the reaction Al(CH3)2Cl* → Al(CH3)2* + Cl* on Al-terminated θ-CuAl2(001) precovered with 3.8 (Cp) per nm², 1.83 nm² cell / harmonic transition-state theory on optB88-vdW//rev-vdW-DF2 (remark: the same calculation in rev-vdW-DF2 missed its lab check on clean surfaces' barriers; the surface itself rearranges; an adsorbed state may be short-lived; the barrier may be far too high, as the path may not begin at the reactant's lowest pose; the layer rearranges into a higher form than its reference, and a lower one may exist; the search may have missed a lower arrangement of the layer; only an estimate, as no saddle converged; may be too fast, as any rise to the separated fragments isn't counted) / lg(k_fwd/s⁻¹) at 200 °C: -0.6 / lg(k_fwd/s⁻¹) at 300 °C: 1.7 / lg(k_fwd/s⁻¹) at 400 °C: 3.3
the reaction Ti(CH3)* → Ti(CH2)* + H* on Si/Ti-terminated C54-TiSi2(131) (axes a < b < c) / harmonic transition-state theory on optB88-vdW//rev-vdW-DF2 (remark: the same calculation in rev-vdW-DF2 missed its lab check on barriers) / lg(k_fwd/s⁻¹) at 200 °C: 2.4 / lg(k_fwd/s⁻¹) at 300 °C: 4.2 / lg(k_fwd/s⁻¹) at 400 °C: 5.4 / log10 of the reverse rate constant in s⁻¹ at 300 °C, per site at unit coverages: 9.3
elementary step HCOOH* → COOH* + H* on F-covered Ir(211) with 12.8 preadsorbed F atoms per nm², 1.09 nm² cell / harmonic transition-state theory on RPBE//rev-vdW-DF2 (remark: the layer rearranges into a higher form than its reference, and a lower one may exist) / lg(k_fwd/s⁻¹) at 200 °C: -5.5 / lg(k_fwd/s⁻¹) at 300 °C: -2.4 / lg(k_fwd/s⁻¹) at 400 °C: -0.2 / log10 of the reverse rate constant in s⁻¹ at 300 °C, per site at unit coverages: -1.6
dissociation RuF5* → RuF4* + F* on the mixed Ru/Si-terminated RuSi(110) surface (CsCl structure) precovered with 3.1 N(CH3)2 per nm², 0.97 nm² cell / harmonic transition-state theory on rev-vdW-DF2 (remark: this method missed its lab check on clean surfaces' barriers; an adsorbed state may be short-lived; the saddle has no imaginary mode on a rigid slab; may be too fast, as any rise to the separated fragments isn't counted) / lg(k_fwd/s⁻¹) at 200 °C: 12.1 / lg(k_fwd/s⁻¹) at 300 °C: 12.2 / lg(k_fwd/s⁻¹) at 400 °C: 12.3
the reaction SiHCl3* → SiHCl2* + Cl* on Co/Si-terminated CoSi(100) precovered with 3.4 CH2CHCH2 per nm², 1.17 nm² cell / harmonic transition-state theory on rev-vdW-DF2 (remark: this method missed its lab check on clean surfaces' barriers; the layer rearranges into a higher form than its reference, and a lower one may exist; the barrier may be too high, as the path starts above the reactants' lowest state; the barrier may be too low, as DFT didn't follow the whole path) / lg(k_fwd/s⁻¹) at 200 °C: 4.7 / lg(k_fwd/s⁻¹) at 300 °C: 6.1 / lg(k_fwd/s⁻¹) at 400 °C: 7.0 / log10 of the reverse rate constant in s⁻¹ at 300 °C, per site at unit coverages: 2.9
AlH(CH3)2* → AlH(CH3)* + CH3* on the Al/Cu-terminated η2-CuAl(001) surface, indexed with b < c < a / harmonic transition-state theory on optB88-vdW//rev-vdW-DF2 (remark: the same calculation in rev-vdW-DF2 missed its lab check on barriers; no saddle was found on the path) / lg(k_fwd/s⁻¹) at 200 °C: 12.6 / lg(k_fwd/s⁻¹) at 300 °C: 13.0 / lg(k_fwd/s⁻¹) at 400 °C: 13.1 / log10 of the reverse rate constant in s⁻¹ at 300 °C, per site at unit coverages: 8.5 / base-10 logarithm of the reactive sticking coefficient at 300 °C: 0.0
dissociation of adsorbed CH3CH(CH3)CH3 into CH3CH(CH2)CH3* and H* on Al-terminated NiAl(100) / harmonic transition-state theory on RPBE//rev-vdW-DF2 (remark: the reactant is unbound in this method, so this means little) / lg(k_fwd/s⁻¹) at 200 °C: 0.8 / lg(k_fwd/s⁻¹) at 300 °C: 2.8 / lg(k_fwd/s⁻¹) at 400 °C: 4.2
reaction Al(CH3)3Cl* + ZrCpCl2* → Zr(CH3)CpCl2* + Al(CH3)2Cl* on Al-terminated D023-ZrAl3(110) / harmonic transition-state theory on r2SCAN+rVV10//rev-vdW-DF2 (remark: the same calculation in rev-vdW-DF2 missed its lab check on barriers) / common logarithm of the rate constant of the forward reaction in s⁻¹ per site, at 200 °C and unit coverages: 0.1 / common logarithm of the rate constant of the forward reaction in s⁻¹ per site, at 300 °C and unit coverages: 2.2 / common logarithm of the rate constant of the forward reaction in s⁻¹ per site, at 400 °C and unit coverages: 3.6 / log10 of the reverse rate constant in s⁻¹ at 300 °C, per site at unit coverages: 1.2
the reaction Mo(PhMe)2* → Mo(PhMe)* + PhMe* on Mo(110) precovered with 9.1 H per nm², 1.75 nm² cell / harmonic transition-state theory on rev-vdW-DF2 (remark: this method missed its lab check on clean surfaces' barriers; the path may rise further; only an estimate, as no saddle converged; may be too fast, as any rise to the separated fragments isn't counted) / lg(k_fwd/s⁻¹) at 200 °C: 2.8 / lg(k_fwd/s⁻¹) at 300 °C: 4.4 / lg(k_fwd/s⁻¹) at 400 °C: 5.5
the reaction Rh(CH2CHCH2)(CH2CHCH)* → Rh(CH2CHCH2)* + CH2CHCH* on Rh(100) / harmonic transition-state theory on r2SCAN+rVV10//rev-vdW-DF2 (remark: the same calculation in rev-vdW-DF2 missed its lab check on barriers) / lg(k_fwd/s⁻¹) at 200 °C: 10.0 / lg(k_fwd/s⁻¹) at 300 °C: 10.5 / lg(k_fwd/s⁻¹) at 400 °C: 10.9 / log10 of the reverse rate constant in s⁻¹ at 300 °C, per site at unit coverages: 10.3
dissociation of adsorbed HCOOH into CHOH* and O* on Ru(0001) carrying 0.6 p-cymene per nm², 1.59 nm² cell, cymene: p-cymene / harmonic transition-state theory on RPBE//rev-vdW-DF2 / lg(k_fwd/s⁻¹) at 200 °C: 4.0 / lg(k_fwd/s⁻¹) at 300 °C: 5.4 / lg(k_fwd/s⁻¹) at 400 °C: 6.4
(CH3)3CNH2(ads) → (CH3)3CNH(ads) + H(ads) on HfN(100) with mixed Hf/N termination / harmonic transition-state theory on optB88-vdW//rev-vdW-DF2 (remark: the same calculation in rev-vdW-DF2 missed its lab check on barriers; the barrier may be too low, as DFT didn't follow the whole path) / lg(k_fwd/s⁻¹) at 200 °C: 3.1 / lg(k_fwd/s⁻¹) at 300 °C: 4.8 / lg(k_fwd/s⁻¹) at 400 °C: 5.9 / log10 of the reverse rate constant in s⁻¹ at 300 °C, per site at unit coverages: -2.1 / base-10 logarithm of the reactive sticking coefficient at 300 °C: -0.6
reaction cyclo[C(CH3)(SiH)CHCHCHCH]* → cyclo[C(CH3)(Si)CHCHCHCH]* + H* on Si-terminated HfSi(210) (axes b < c < a) / harmonic transition-state theory on optB88-vdW//rev-vdW-DF2 (remark: the same calculation in rev-vdW-DF2 missed its lab check on barriers) / lg(k_fwd/s⁻¹) at 200 °C: 7.4 / lg(k_fwd/s⁻¹) at 300 °C: 8.5 / lg(k_fwd/s⁻¹) at 400 °C: 9.3 / log10 of the reverse rate constant in s⁻¹ at 300 °C, per site at unit coverages: 11.1
RuCl2(CO)(ads) → RuCl2(ads) + CO(ads) on mixed-terminated (Al/Ru) RuAl(110) / harmonic transition-state theory on optB88-vdW//rev-vdW-DF2 (remark: the same calculation in rev-vdW-DF2 missed its lab check on barriers; the saddle has no imaginary mode on a rigid slab; the saddle is mainly another motion than the bond's breaking) / lg(k_fwd/s⁻¹) at 200 °C: 9.2 / lg(k_fwd/s⁻¹) at 300 °C: 9.8 / lg(k_fwd/s⁻¹) at 400 °C: 10.3 / log10 of the reverse rate constant in s⁻¹ at 300 °C, per site at unit coverages: 6.6
elementary step SiH4* → SiH3* + H* on the Ni/Si-terminated NiSi(111) surface precovered by 1.3 iPr-amd nm⁻², 1.54 nm² cell, iPr-amd: N,N'-diisopropylacetamidinate / harmonic transition-state theory on RPBE//rev-vdW-DF2 (remark: an adsorbed state may be short-lived; no saddle was found on the path; the reactant is unbound in this method, so this means little) / lg(k_fwd/s⁻¹) at 200 °C: 1.8 / lg(k_fwd/s⁻¹) at 300 °C: 3.4 / lg(k_fwd/s⁻¹) at 400 °C: 4.6
cyclo[CH(SiCl)CHCHCHCH]* → Cp(ads) + SiCl* on the Si/Ti-terminated (0001) surface of Ti5Si3 / harmonic transition-state theory on r2SCAN+rVV10//rev-vdW-DF2 (remark: the same calculation in rev-vdW-DF2 missed its lab check on barriers; run without spin, with rev-vdW-DF2's change with spin added; the program warned about an electronic state; only an estimate, as no saddle converged) / lg(k_fwd/s⁻¹) at 200 °C: 12.2 / lg(k_fwd/s⁻¹) at 300 °C: 12.6 / lg(k_fwd/s⁻¹) at 400 °C: 12.8 / log10 of the reverse rate constant in s⁻¹ at 300 °C, per site at unit coverages: 4.4